With AM05, we obtain for indium-site germanium (GeIn) in indium aluminum telluride (In2AlTe4) (I-42m, No. 121) (site fraction 1/8) a density of states within about 0.4 eV of the Fermi level of 0.249 states/eV per atom.

Calculations on Ga substituting for Zn (6-fold site) in CaZn2 (P63/mmc) (1 in 24) with r2SCAN+SOC yield a density of states within about 0.4 eV of the Fermi level of 0.405 states/eV per atom.

Calculations on a neutral zinc self-interstitial (Zn_i) in chromium zinc gallium sulfide (Cr4ZnGaS8) (I-4m2, No. 119) (28-site supercell) with DFT-PBEsol yield a density of states within about 0.4 eV of the Fermi level of 0.285 states/eV per atom, a spin polarisation near the Fermi level of -33.64 %, a net spin moment of the cell of 23.01 μB and a largest spin moment on one atom of 2.782 μB.

With DFT-HSE06, we obtain for the Ru-Pt compound Ru3Pt (P6_3/mmc, No. 194) a density of states within about 0.4 eV of the Fermi level of 0.830 states/eV per atom.

With DFT (LDA), we obtain for a neutral barium monovacancy (VBa) (site 1 of 3) in Ba-Ag-Sn compound Ba5Ag2Sn (Fmmm, No. 69) (32-site supercell) a density of states within about 0.4 eV of the Fermi level of 0.820 states/eV per atom.

Calculations on yttrium-site lanthanum (LaY) in yttrium copper phosphide (YCuP) (I4_1md, No. 109) (site fraction 1/10) with rev-vdW-DF2 yield a density of states within about 0.4 eV of the Fermi level of 0.433 states/eV per atom.

Calculations on Rh substituting for Co (next to 8 Co and 4 Cu) in Co3Ni4Cu (P4mm) (16.7% Rh) with DFT-r2SCAN yield a density of states within about 0.4 eV of the Fermi level of 0.933 states/eV per atom, a spin polarisation near the Fermi level of -69.40 %, a net spin moment of the cell of 16.23 μB and a largest spin moment on one atom of 2.090 μB.

Calculations on barium strontium iridium oxide (Ba3SrIr2O8) (Amm2, No. 38) with DFT-PBEsol yield a density of states within about 0.4 eV of the Fermi level of 0.464 states/eV per atom.

Calculations on titanium gallium oxide (TiGaO3) (R3c, No. 161) with LAK yield a density of states within about 0.4 eV of the Fermi level of 0.556 states/eV per atom, a spin polarisation near the Fermi level of 99.82 % and a largest spin moment on one atom of 0.895 μB.

With DFT-PBEsol, we obtain for aluminum-site silver (AgAl) in nickel aluminum oxide (NiAl2O4) (I4_1/amd, No. 141) (site fraction 1/8) a density of states within about 0.4 eV of the Fermi level of 0.412 states/eV per atom, a spin polarisation near the Fermi level of -69.68 %, a net spin moment of the cell of 8.892 μB and a largest spin moment on one atom of 1.616 μB.

Calculations on a neutral gold antisite on the gallium site (AuGa) (next to 4 Au and 6 Cu) in Au-Cu-Ga compound Au3Cu7Ga4 (P-1, No. 2) (28-site supercell) with DFT-HSE06 yield a density of states within about 0.4 eV of the Fermi level of 0.237 states/eV per atom.

With DFT-r2SCAN, we obtain for Rb2LiCdF6 (Fm-3m) a density of states within about 0.4 eV of the Fermi level of 0.564 states/eV per atom.

With DFT-PBEsol, we obtain for the Cr-Fe-Pd compound CrFe2Pd8 (C2/m, No. 12) (remark: not the ground state) a density of states within about 0.4 eV of the Fermi level of 1.076 states/eV per atom, a spin polarisation near the Fermi level of -0.67 %, a shear modulus (Hill average) of 69.41 GPa, a Young's modulus (Hill average) of 185.1 GPa, a largest spin moment on one atom of 3.211 μB and a Poisson's ratio (Hill average) of 0.334.

Calculations on silicon-site gallium (GaSi) (site 6 of 6) in Si3C4 (Imm2, No. 44) (8.33% Ga doping) with DFT-PBEsol yield a density of states within about 0.4 eV of the Fermi level of 0.103 states/eV per atom.

Calculations on HfZr2Ru3 (P-3m1) with DFT-r2SCAN yield a density of states within about 0.4 eV of the Fermi level of 0.280 states/eV per atom.

Calculations on strontium copper germanide (SrCuGe) (P6_3/mmc, No. 194) with DFT-HSE06 yield a density of states within about 0.4 eV of the Fermi level of 0.475 states/eV per atom.

With OFR2, we obtain for a neutral aluminum self-interstitial (Al_i) in Y2ScNiCu2Al3 (Amm2, No. 38) (36-site supercell) a density of states within about 0.4 eV of the Fermi level of 0.606 states/eV per atom.

Calculations on the Mn-Fe-Co compound MnFe9Co2 (P4/mmm, No. 123) with DFT-r2SCAN yield a density of states within about 0.4 eV of the Fermi level of 0.612 states/eV per atom, a spin polarisation near the Fermi level of -54.55 % and a largest spin moment on one atom of 3.444 μB.

Calculations on the Fe-Co-Ni-Pd compound Fe4Co6NiPd5 (P-1, No. 2) with DFT-PBEsol yield a density of states within about 0.4 eV of the Fermi level of 1.090 states/eV per atom, a spin polarisation near the Fermi level of -61.20 % and a largest spin moment on one atom of 2.704 μB.

With BEEF-vdW, we obtain for the Rh-Pt-Zn compound RhPt2Zn (Cmmm, No. 65) a density of states within about 0.4 eV of the Fermi level of 0.773 states/eV per atom.

Calculations on a neutral Sc-on-Mg antisite (next to 2 La, 10 Mg and 2 Sc) in Mg6LaSc (P4/mmm) (32-atom cell) with r2SCAN+D3(BJ) yield a density of states within about 0.4 eV of the Fermi level of 0.577 states/eV per atom.

Calculations on a neutral zinc monovacancy (VZn) in Ba-Rh-Au-Zn compound Ba4Rh2AuZn (P-6m2, No. 187) (32-site supercell) with DFT-HSE06 yield a density of states within about 0.4 eV of the Fermi level of 0.583 states/eV per atom.

Calculations on the Au-Ag-Al compound AuAg4Al (Cmmm, No. 65) with DFT-r2SCAN yield a density of states within about 0.4 eV of the Fermi level of 0.284 states/eV per atom.

With GFN1-xTB (tight binding), we obtain for a neutral silicon antisite on the germanium site (SiGe) (site 4 of 7) in Ge7Si2C3 (Cm, No. 8) (36-site supercell) a density of states within about 0.4 eV of the Fermi level of 0.068 states/eV per atom.